Computed values

At the PBEsol level, Mg3Cd2BeZn2S8 (space group Cmm2) shows an energy of mixing from Mg3Cd2Zn3S8 and Mg3Cd2Be3S8 in the Cmm2 structure of -5.629 meV/atom.